compound  symmetry  case  functional  remark  result
Cu4BaAs2  Cmmm  +2.4% biaxial strain in the (100) plane  HSE06  doubtful  strain energy 9.345 meV per atom
BiLiOSe  P4/nmm  -0.75% biaxial strain in the (001) plane  r²SCAN  -  strain energy 0.991 meV per atom; average in-plane stress (σxx + σyy)/2 (tensile > 0) -1.207 GPa
ordered In0.5Al0.5N  P3m1  -1.5% uniaxial strain along [0001]  r²SCAN  -  strain energy 2.668 meV per atom; uniaxial stress (tension positive) -3.977 GPa
anti-rutile Ti2N  -  -1% biaxial strain in the (110) plane  MACE-MPA-0 (machine-learned potential)  -  strain energy 3.510 meV per atom; average in-plane stress (σxx + σyy)/2 (tensile > 0) -4.658 GPa
wurtzite ZnS  -  +4.5% shear strain between [0001] and [11-20]  PBEsol  -  strain energy 3.453 meV per atom; τ 1.276 GPa
ordered Hg0.5Mg0.5Se  Pmc2_1  +2.4% biaxial strain in the (001) plane  MS2  -  strain energy 7.774 meV per atom; average in-plane stress (σxx + σyy)/2 (tensile > 0) 1.871 GPa
Ge2BiSbSe5  Cm  -1% uniaxial strain along [100]  PBEsol  -  strain energy 0.510 meV per atom; uniaxial stress (tension positive) -0.637 GPa
SrCaGe2Se4  P2/m  -2.4% biaxial strain in the (001) plane  PBEsol  -  strain energy 7.811 meV per atom; average in-plane stress (σxx + σyy)/2 (tensile > 0) -2.156 GPa
AlCr2B  P6_3/mmc  +0.8% uniaxial strain along [11-20]  SevenNet-0 (machine-learned potential)  -  strain energy 0.256 meV per atom; uniaxial stress (tension positive) 0.938 GPa
B2AsSb  P-4m2  -0.75% uniaxial strain along [001]  r²SCAN  -  strain energy 0.611 meV per atom; uniaxial stress (tension positive) -1.595 GPa
InSc2N3  P-3m1  -2.4% biaxial strain in the (0001) plane  PBEsol  -  strain energy 20.72 meV per atom; average in-plane stress (σxx + σyy)/2 (tensile > 0) -12.12 GPa
GaInPAs  R3m  -4.5% biaxial strain in the (0001) plane, other dimensions held  rev-vdW-DF2  -  strain energy 51.57 meV per atom; average in-plane stress (σxx + σyy)/2 (tensile > 0) -8.168 GPa